{"formula": "fluorinated wz-ZnO(10-10), 11.9 F nm⁻²", "case": "ligand transfer F* + Zn(CH3)2 → CH3* + ZnF(CH3), which hands CH3 to a top Zn atom (originally bonded to 4 F and 1 O), cell area 1.34 nm²", "xc": "r2SCAN+rVV10", "remark": "this method missed its lab check on barriers; other bonds change too; the surface is metastable, as it has a lower form", "Ea from an intermediate [eV]": 0.43, "apparent activation barrier relative to the separated reactants [eV]": -0.46, "barrier for the reverse step, starting from an intermediate [eV]": 0.89, "effective barrier including desorption, defined as the largest rise from any state to a later state [eV]": 1.81}
{"formula": "4H-SiC", "sg": "P63mc", "case": "As on Si's site next to a vacancy of C, 4H polytype, charge 0, spin 1/2, on the hexagonal site of Si and the quasi-cubic site of C, about Cs symmetry, nucleus: Si with 3 C at 1.87 to 1.98 Å, 3.04 Å from the atom with the most spin, mean of 2 alike", "xc": "r2SCAN on HSE06 geometries", "net spin within the atom's Voronoi cell [electrons]": 0.073}
{"formula": "AlN(0001) with NH2 and NH3 coadsorbed on first-layer Al at fractional coverages of 0.75 and 0.25, respectively", "case": "etch step *Al + *NH2 + HF(g) + H2O(g) → *Al-F + H2O(g) + NH3(g) (HF turning NH2 into NH3, with H2O as the proton's relay), in-plane cell area of 1.00 nm²", "xc": "r2SCAN+rVV10", "remark": "the polar slab has an unscreened field", "dipole moment change Δμz per cell (z pointing out of the surface, after minus before the step, any volatile product removed) [e Å]": -0.20}
{"formula": "MgO", "sg": "Fm-3m", "case": "Zn on Mg's site, with the pure elements as reservoirs", "xc": "r2SCAN with HSE06 band edges", "remark": "not checked against measurements", "defect formation energy at mid-gap [eV]": 2.84, "equilibrium charge state for a mid-gap Fermi level [e]": 0.00}
{"formula": "ZrO2 (polar orthorhombic Pca2₁) doped with Be on 6.25% of the cation sublattice and charge-balanced by vacancies on 3.12% of O sites", "case": "zero stress, one Zr30Be2O62 SQS supercell, coherent switching, oxygen moving across the cation planes, Pbcm pathway", "xc": "GGA-PBEsol", "remark": "not checked against measurements", "ferroelectric switching barrier [meV per formula unit]": 128.9, "ΔE between final and initial polarization states, E_final − E_initial, with dopants kept on their original sites [meV per formula unit]": 13.8, "c-axis spontaneous polarization, half the polarization change on switching [μC cm⁻²]": 68.1}
{"formula": "Sc/Ta co-substituted Pca2₁ HfO2 (Sc on 3.12% of cation sites, Ta on 3.12% of cation sites)", "case": "fully relaxed Hf30ScTaO64 supercell, one special quasi-random structure", "xc": "r2SCAN+rVV10", "mean Born dynamical charge of Sc [e]": 4.03, "mean Born dynamical charge of Hf [e]": 5.21, "mean Born dynamical charge of Ta [e]": 6.21, "mean Born dynamical charge of O [e]": -2.60}
{"formula": "gas-phase dissociative ionization e⁻ + GaHMeCl → GaHMe⁺ + Cl + 2 e⁻", "xc": "r2SCAN-D4//ωB97X-D3(BJ)", "remark": "not checked against measurements", "thermochemical onset at 0 K [eV]": 11.16}
{"formula": "Mo_2 on bare β-Mo2N-type tetragonal W2N(001)", "case": "minimum-energy configuration found, non-reacted with the surface", "xc": "GGA-PBEsol", "remark": "the same calculation in r2SCAN+rVV10 missed its lab check; rests on an intact structure that is metastable against reacting with the surface; the surface is metastable, as it has a lower form", "energy released per atom when isolated adatoms aggregate into the cluster (positive if exothermic) [eV]": 0.20, "ΔE for detaching one adatom to infinite separation on the surface [eV]": 0.40, "formation energy per atom with respect to bulk metal [eV]": 1.67, "per-atom atomisation energy of the adsorbed cluster into gas-phase atoms, leaving the clean slab [eV]": 5.45}
{"formula": "SiO2/Si(001) system", "case": "interface (1)", "xc": "TASK", "remark": "one small model of the interface; the same calculation in HSE06 missed its lab check", "VBO (VBM of Si minus VBM of amorphous SiO2) [eV]": 3.39, "conduction band step going from Si up to amorphous SiO2 [eV]": 4.10}
{"formula": "dissociation of gaseous SiH(NiPr2) into SiH and NiPr2", "xc": "ωB97M-V//ωB97X-D3(BJ)", "remark": "not checked against measurements", "BDE at 0 K [eV]": 4.05}
{"formula": "tetragonal Al2 Cu1", "sg": "No. 140", "case": "zinc diffusion by exchange with a vacancy, Al-substitutional, in a pair with V_Al, rich limits at Δμi = 0 or zero vacancy formation energy, whichever is reached first, without other compounds", "xc": "r²SCAN", "remark": "this method missed its lab check; diffusion in real samples may be far faster", "activation energy of diffusion with equilibrium vacancies, Cu-rich [eV]": 1.63, "activation energy of diffusion with equilibrium vacancies, Al-rich [eV]": 1.87}
{"formula": "adsorbate-free (111) surface of CoSi2 with Si/Co/Si as its top three atomic layers", "case": "F atom (bonded to Si of the surface; one of 3 alike) of reacted SF6 (split into F3S (on Co) and 3 × F (on Si)), adsorbed at an areal density of 0.91/nm²", "xc": "PBEsol ΔSCF on r2SCAN+rVV10 geometries", "remark": "not checked against measurements; other products may be lower", "F 1s BE shift (after adding the work function of the surface without adsorbates, reference: F attached to S in SF6 vapor) [eV]": -4.81}